Calculated properties

Task: estimate the PBEsol result for Zr4RuSi4 (C2/m) (+3.6% shear strain between [010] and [001]).
Answer: DOS within ~0.2 eV of E_F 0.484 states/eV per atom, E_strained − E_unstrained 10.36 meV/atom and shear stress component 5.477 GPa

Task: estimate the HSE06 result for DyPtPb (F-43m) (on the lattice of DyAuPb).
Answer: DOS within ~0.2 eV of E_F 1.979 states/eV per atom, spin polarisation near the Fermi level -72.48 % and maximum local spin moment 5.119 Bohr magnetons